With r²SCAN+D3(BJ)-ATM, we obtain for InGaS2Se (Cmc21) a calculated smallest direct gap of 2.117 eV.
Calculations on La2MnGaO6 (R-3, #148) with GGA-PBEsol yield a net magnetic moment of 0.40 μB/atom.
With HISS, we obtain for a (100) slab of BaS3 (barium trisulfide) (Aea2, #41) (slab thickness = 10.3 Å) (remark: doubtful: it includes the strain energy of another functional's geometry) a surface energy of 0.27 J/m2.
Calculations on CuSnZnMnSe4 (C2) with DFT-LDA yield a net magnetic moment of 0.54 μB/atom.
Calculations on MgCdSeTe (Cc, #9) with DD-RSH-CAM yield a calculated widest gap near the Fermi level of 2.704 eV and a calculated gap between filled and empty levels of 2.704 eV.
With PET-MAD-S 1.6 (machine-learned potential), we obtain for GaAl2B2P5 (Imm2) a transverse speed of sound in a polycrystal of 4.988 km/s and an elastic Debye temperature of 643.9 K.
Calculations on a neutral Fr vacancy (V_{Fr}) (8-fold site) in Fr2AsP2 (Fmmm, #69) (supercell size: 30 atoms) with r²SCAN yield a mean outward shift of the defect site's first shell of neighbours of 0.072 Å and a largest shift of a host atom of 0.215 Å.
With r²SCAN, we obtain for Y2PtAs2 (P63mc, #186) a bulk modulus of 101 GPa.
Calculations on the (001) Sr2AlO4 surface (I4/mmm, #139) (slab thickness = 18.7 Å) with rev-vdW-DF2 yield a work function of 4.36 eV.
Calculations on MgCd2Hg2S5 (I-4m2, #119) with PET-OMat-S (machine-learned potential) yield a bulk modulus of 52 GPa.
Calculations on Mn2Co5RhAl8 (I4/mmm) with GGA-PBEsol yield a net magnetic moment of 0.21 μB/atom.
Calculations on an atomically thin sheet of InAlCl6 (C2, #5) (3-layer slab) with HISS yield a calculated band gap of 6.06 eV.
Calculations on Sn on the In site (Sn_{In}) in Ag5In (R3m, #160) (1 out of 4) with PET-MAD-S 1.6 (machine-learned potential) yield a substitution energy of 0.40 eV.
Calculations on Ag9Cu (P4/mmm) with r²SCAN yield a volume of 16.7 Å³/atom.
With r²SCAN+D3(BJ), we obtain for Sc on the Ti site (Sc_{Ti}) in TiSn2S2Se4 (P-3m1, #164) (1 out of 4) (remark: doubtful: the moment doesn't fit the electron count, so bands are partly filled on this k-mesh) a net spin moment of the cell of 0.556 μB and a largest spin moment on one atom of 0.056 μB.
Calculations on the (11-20) MoPd2 surface (R-3m, #166) (slab thickness = 11.0 Å) with MEAM (force field) yield a surface energy of 2.02 J/m2.
Calculations on Mn substituting for Ti (4-fold site) in Ti8C4N (R-3m) (1 in 16) with GGA-PBEsol yield a density of states within about 0.4 eV of the Fermi level of 0.524 states/eV per atom, a spin polarisation near the Fermi level of 4.27 %, a net spin moment of the cell of 1.26 μB and a largest spin moment on one atom of 1.059 μB.
Calculations on wolframite-type iron tungstate with PBEsol+DMFT yield a largest lasting moment of a d shell in the paramagnet of 3.801 μB and a largest instantaneous moment of a d shell of 3.832 μB.
With HSE, we obtain for RhIr3 (Fmmm) a calculated band gap of 0.00 eV.
Calculations on LaPtCu4 (F-43m, #216) with HSEsol yield a density of states within about 0.4 eV of the Fermi level of 0.387 states/eV per atom.
With GGA-PBEsol, we obtain for a neutral Ru vacancy (V_{Ru}) in Ba3Ru2ZnO9 (P-3m1, #164) (30-atom simulation cell, with respect to the elemental phases) a formation energy of 6.14 eV.
Calculations on Hg on the Al site (Hg_{Al}) (13-fold site) in Ti6Ir7Al16 (Fm-3m, #225) (1 out of 16) with GGA-PBEsol yield a density of states within about 0.4 eV of the Fermi level of 0.576 states/eV per atom.
With GGA-PBEsol, we obtain for SrCa3Zn (Cm, #8) a bulk modulus of 20 GPa.
Calculations on B substituting for Pt in 1T-PtSe2 (P-3m1) (1 in 9) with HISS yield a density of states within about 0.4 eV of the Fermi level of 0.142 states/eV per atom.
Calculations on Zr3AlC2 MAX phase (P63/mmc) with v2-sregTM yield a density of states within about 0.4 eV of the Fermi level of 0.294 states/eV per atom.
Calculations on a neutral Nb-on-Ga antisite defect (Nb_{Ga}) in Nb2Co2GaBi (I-42d, #122) (supercell size: 24 atoms) with GAM (remark: doubtful: the moment doesn't fit the electron count, so bands are partly filled on this k-mesh) yield a net spin moment of the cell of 1.392 μB and a largest spin moment on one atom of 0.327 μB.
With PBEsol+SOC, we obtain for PdCo2NiGe2 (P3m1, #156) a net magnetic moment of 0.06 μB/atom.
Calculations on the (100) surface of BaInP (P4/nmm) (11.3 Å film) with r²SCAN+SOC yield a work function of 3.27 eV.
With GGA-PBEsol, we obtain for Cd on the Pd site (Cd_{Pd}) in V2CoPd (P4/mmm, #123) (1 out of 8) a substitution energy of 1.20 eV.
With r²SCAN, we obtain for a neutral La interstitial (La_{i}) in La4Pt3Au (Pmm2, #25) (32-atom simulation cell, with respect to the elemental phases) (remark: doubtful) a formation energy of 2.31 eV.
With r²SCAN+SOC, we obtain for CaLaAgSe3 (P21/m, #11) (remark: doubtful) a hole mass (harmonic mean over directions) of 0.920 m_e.
With SevenNet-l3i5 (machine-learned potential), we obtain for a neutral Mg vacancy (V_{Mg}) in MgTi2Pd4Zn (R-3m, #166) (32-atom simulation cell, with respect to the elemental phases) a formation energy of 1.26 eV.